[r2SCAN+rVV10//rev-vdW-DF2] CO2(a) → CO(a) + O(a) on the Rh(111) surface with a preadsorbed oxygen density of 9.9 atoms/nm², 1.01 nm² cell (remark: not checked against measurements; the layer rearranges into a higher form than its reference, and a lower one may exist; the search may have missed a lower arrangement of the layer; the slab's lower magnetic state isn't used): reaction energy (each species adsorbed separately) = 1.16 eV